Computed values

Formula; Symmetry; Case; Theory; Remark; Result
(100)-oriented LuMn2Ge2 surface; I4/mmm, no. 139; film thickness 5.8 Å; DFT (r2SCAN); -; "DOS near E_F (about ±0.2 eV) 0.563 states/eV per atom; spin polarization P close to the Fermi level 6.23 %; largest atomic spin magnetic moment 3.897 μB"
BaFeCoP2; I-4m2; -; DFT-LDA; -; DOS near E_F (about ±0.2 eV) 0.479 states/eV per atom
(100)-oriented Nb6Mo surface; C2/m, no. 12; film thickness 15.3 Å; r2SCAN+SOC; -; DOS near E_F (about ±0.2 eV) 1.109 states/eV per atom
tantalum diboride (TaB2); I4_1/amd, no. 141; (100) surface plane, film thickness 9.5 Å; BEEF-vdW; -; DOS near E_F (about ±0.2 eV) 0.241 states/eV per atom
Rh4Pd; -; slab model of the (001) surface, ≈14-Å-thick layer, film plane {110} in the underlying cubic frame; HISS; -; DOS near E_F (about ±0.2 eV) 0.857 states/eV per atom
CoCu4; -; slab model of the (0001) surface, roughly 10 Å in thickness, a {111} face of the cubic parent, outermost copper substituted with silver; hybrid DFT (HSE06); -; "DOS near E_F (about ±0.2 eV) 0.248 states/eV per atom; spin polarization P close to the Fermi level -2.09 %; largest atomic spin magnetic moment 2.115 μB"
V5Mo2; -; slab model of the (100) surface, ≈9-Å-thick layer, film plane {332} in the underlying cubic frame; MS-PBEl; -; DOS near E_F (about ±0.2 eV) 1.033 states/eV per atom
MnNi2; -; slab model of the (001) surface, roughly 11 Å in thickness, a {100} face of the cubic parent, outermost manganese substituted with cobalt; DFT (r2SCAN); doubtful; DOS near E_F (about ±0.2 eV) 0.744 states/eV per atom
(110)-oriented LaScAgGa surface; F-43m, no. 216; film thickness 10.1 Å; DFT (r2SCAN); -; DOS near E_F (about ±0.2 eV) 0.810 states/eV per atom
(010)-oriented α-diniobium carbide surface; Pnma, no. 62; film thickness 7.7 Å; DFT (PBEsol); -; DOS near E_F (about ±0.2 eV) 0.713 states/eV per atom
Mg2LaZn4; I4/mmm, no. 139; -; DFT (r2SCAN); doubtful; DOS near E_F (about ±0.2 eV) 0.373 states/eV per atom
(100)-oriented PdAu2Sn6 surface; C2/m, no. 12; film thickness 15.1 Å; DFT (r2SCAN); -; DOS near E_F (about ±0.2 eV) 0.458 states/eV per atom
(11-20)-oriented Nb4ZnSnC2 surface; P-6m2, no. 187; film thickness 4.8 Å; r2SCAN+D3(BJ); -; DOS near E_F (about ±0.2 eV) 0.468 states/eV per atom
chromium (Cr); Im-3m, no. 229; (311) surface plane, film thickness 6.4 Å; MS1; -; DOS near E_F (about ±0.2 eV) 1.002 states/eV per atom
(100)-oriented Pd2Au6Al surface; C2/m, no. 12; film thickness 14.1 Å; vdW-DF3-opt2; -; DOS near E_F (about ±0.2 eV) 0.341 states/eV per atom
(110)-oriented half-Heusler MgPdSb surface; -; film thickness 6.6 Å; rMGGAC; -; DOS near E_F (about ±0.2 eV) 0.691 states/eV per atom
(001)-oriented LaRhGe surface; C2/m, no. 12; film thickness 20.7 Å; DFT (PBEsol); -; DOS near E_F (about ±0.2 eV) 0.490 states/eV per atom
CrB-type tantalum monoboride; -; -; DFT-LDA; -; DOS near E_F (about ±0.2 eV) 0.225 states/eV per atom
Mg2AuSn; P4/mmm; (110) surface, 13.8 Å film; r2SCAN+rVV10; -; DOS near E_F (about ±0.2 eV) 0.326 states/eV per atom
(010)-oriented Sr2PdAg surface; P2_1/m, no. 11; film thickness 6.9 Å; DFT (PBEsol); -; DOS near E_F (about ±0.2 eV) 0.654 states/eV per atom
Nb3W4; R-3m; -; DFT (r2SCAN); -; DOS near E_F (about ±0.2 eV) 0.547 states/eV per atom
AgFeO2; C2/c; (001) surface, 5.0 Å film; DFT (PBEsol); -; "DOS near E_F (about ±0.2 eV) 0.497 states/eV per atom; spin polarization P close to the Fermi level -90.95 %; largest atomic spin magnetic moment 2.443 μB"
Sn4SbP2; R-3m, no. 166; -; WC; doubtful; DOS near E_F (about ±0.2 eV) 0.381 states/eV per atom
CaRh2Al2; P4/mbm, no. 127; -; r2SCAN+rVV10; -; DOS near E_F (about ±0.2 eV) 0.290 states/eV per atom